Calculated properties

Compound	Case	Theory	Remark	Nuclear quadrupole coupling constant C_Q of ¹⁷O [MHz]
amorphous form of InGaZnO4	O atom (bonded to 2 Ga and 2 Zn; 2.81 Å from the defect) at an O vacancy holding one H (charge -1; as H on metal; the missing O was bonded to 2 Ga and 1 Zn; nearest metals Ga at 1.9 Å, Zn at 2.1 Å, Ga at 2.7 Å, Ga at 3.1 Å and Zn at 3.4 Å)	HSE06 on r2SCAN geometries	such values missed their lab check; a learned potential made the glass; it may ionize in a larger cell; metals trap two of the electrons, and in HSE06 such forms are almost never as stable as charge +1	3.13